{"compound": "AlNi2O4(100)", "space_group": "Fd-3m", "system": "terminated by half a plane of Al, with Ni2O4 beneath", "method": "r²SCAN", "outer atoms move out from slab middle (Al) [Å]": -1.27}
{"compound": "V4MgO10(001)", "space_group": "P-1", "system": "O-terminated, with V beneath", "method": "r²SCAN+U", "outer atoms move out from slab middle (O) [Å]": -0.16}
{"compound": "RbTbS2", "space_group": "R-3m", "system": "(0001) surface, ending in half a plane of Rb over S", "method": "r²SCAN+rVV10", "outer atoms move out from slab middle (Rb) [Å]": -0.32}
{"compound": "IrFe4(110)", "space_group": "I4/m", "system": "Fe-terminated, with Fe and Ir beneath", "method": "r²SCAN", "outer atoms move out from slab middle (Fe) [Å]": -0.05}